Simulation summary

Ni₃C (nickel carbide) [R-3c, rhombohedral] by r²SCAN → width of hyperbolic range 0.00 eV, mean interband ε2 from 800 to 2500 nm 38
Y₄IrAl₃ [Pmm2, orthorhombic] by r²SCAN → volume 24.0 Å³ per atom